Computed values

* LiNbO3-type ZnTiO3, indium-on-titanium substitution, substituted fraction x = 1/14: SevenNet-0 (machine-learned potential) substitution energy 5.4 eV
* Ta-Pt compound TaPt2 (I4/mmm), (110) slab, 4.8 Å slab: AM05 work function 4.5 eV
* Pt2PdTe6 (P-31m): r²SCAN volume 26 Å³/atom
* IrRhNi2Al4 (R-3m), (11-20) surface, 8.3 Å film: PBEsol surface energy 1.7 J/m2
* Nb-Pt-Rh compound Nb2PtRh5 (P4/mmm), dopants on mutually distant sites: r²SCAN+SOC interaction energy of the pair (negative for attraction) 0.097 eV
* lanthanum titanium oxide (LaTi3O7) (P2_1/m), sulfur-on-oxygen substitution (site 5 of 7), substituted fraction x = 1/28: r²SCAN+D3(BJ) substitution energy 3.8 eV
* CrMnIrSi (F-43m), (110) surface, 4.1 Å film: vdW-DF-cx work function 4.3 eV
* barium indium phosphide (BaInP) (P4/nmm): PBEsol lattice constant a 4.507 Å, lattice constant c 9.352 Å, density 4.949 g/cm³, mean distance to the nearest neighbour 2.706 Å, mean distance from Ba to its 5 nearest neighbours 3.193 Å
* Pb5SSe2Te2 (Immm): MS1 theoretical widest gap near the Fermi level 0.432 eV, theoretical gap between filled and empty levels 0.432 eV
* SrGaBi (Pnma): r²SCAN volume 32 Å³/atom
* Nb-Mo compound Nb6Mo (C2/m): PBEsol bulk modulus 193 GPa
* Rh-Pd compound RhPd4 (R-3m), neutral nitrogen interstitial, Pd-rich case, periodic cell with 35 atoms: r²SCAN formation energy 1.1 eV
* RhCu4Ag4 (I4/mmm): LDA (remark: doubtful: it includes the strain energy of another functional's geometry) formation energy 0.2 eV/atom
* Heusler NbNi2Ga (110) surface (Fm-3m), 6.3 Å slab: LDA work function 4.6 eV
* magnesium zirconium nitride (MgZr6N) (P-1), neutral zirconium vacancy (14-fold site), 24-atom supercell, elemental reference states: r²SCAN formation energy 2.9 eV
* Zr4CuAu3AlGa3 (R3m): LDA (remark: doubtful: it includes the strain energy of another functional's geometry) energy of mixing from Zr4Au4AlGa3 and Zr4Cu4AlGa3 in the P-43m structure 11.09 meV/atom